First-principles data

[r2SCAN+rVV10] amorphous SiO2 with 4.1 OH per nm², reaction [C2H2N3]* + Hf(NMe2)4 → NMe2* + [C2H2N3]Hf(NMe2)3 (Hf(NMe2)4 = tetrakis(dimethylamido)hafnium) at a full inhibitor layer of 1,2,4-triazole (bound by triazole + OH* → C2H2N3* + H2O; 3.4 per nm²), less one molecule per cell,, 1.45 nm² cell (remark: one patch of a glass that a learned potential made; the slab has a lower form): net Bader charge of the reacting Si atom at the TS = 3.28 e, net Bader charge of the reacting Hf atom at the TS = 2.44 e